DFT results

- Al6AsSb5 (P3m1): DFT-HSE06 (remark: doubtful: it includes the strain energy of another functional's geometry) enthalpy of formation -0.33 eV per atom
- WTiP (Pmmn): DFT-PBEsol enthalpy of formation -0.68 eV per atom
- NiCoHfSi3 (R3m): DFT (LDA) (remark: doubtful: it includes the strain energy of another functional's geometry) enthalpy of formation -0.59 eV per atom
- Mn2MoSi (Fm-3m): r²SCAN+rVV10 (remark: doubtful: it includes the strain energy of another functional's geometry) enthalpy of formation -0.17 eV per atom
- RuB (Immm): DFT-r2SCAN enthalpy of formation -0.35 eV per atom
- Al2GaBSb4 (Pm): r²SCAN+SOC enthalpy of formation -0.02 eV per atom
- ordered Ga0.6In0.4As0.8Sb0.2 (R3m): DFT-r2SCAN enthalpy of formation -0.32 eV per atom
- Mo3Ta2 (I4/mmm): N12 enthalpy of formation -0.19 eV per atom
- SnInS3 (P-31m): rVV10 enthalpy of formation -0.46 eV per atom
- PtSr2I (P21/m): DFT-PBEsol enthalpy of formation -1.16 eV per atom
- BaMg2AgIn (I4mm): DFT-PBEsol enthalpy of formation -0.26 eV per atom
- Ta3TiN4 (P-6m2): DFT-HSE06 (remark: doubtful: it includes the strain energy of another functional's geometry) enthalpy of formation -1.16 eV per atom
- LiSrP (R-3m): PET-OMat-S (machine-learned potential) enthalpy of formation -0.91 eV per atom
- Ba2ScNaO4 (P4/mmm): DFT-r2SCAN enthalpy of formation -2.79 eV per atom
- Pd2Mo (R-3m): PET-MAD-S 1.6 (machine-learned potential) enthalpy of formation 0.02 eV per atom
- KLaZr2O6 (Imm2): DFT-HSE06 enthalpy of formation -3.36 eV per atom
- Al2NbCu (P4/mmm): DFT-HSE06 enthalpy of formation -0.42 eV per atom
- BaY (P-3m1): DFT-HSE06 enthalpy of formation 0.19 eV per atom
- PtTl2Br5F (I4mm): DFT (LDA) enthalpy of formation -0.97 eV per atom
- HgPb2Br4 (C2/m): vdW-DF3-opt2 enthalpy of formation -0.94 eV per atom
- CuSrGe (P-6m2): mBEEF enthalpy of formation -0.44 eV per atom
- AuSr2P (R3m): rSCAN (remark: doubtful: it includes the strain energy of another functional's geometry) enthalpy of formation -1.00 eV per atom
- MgLaNi2Ge2 (P-3m1): LAK enthalpy of formation -0.55 eV per atom
- Cu2PtAl3 (Cmmm): DFT-HSE06 enthalpy of formation -0.52 eV per atom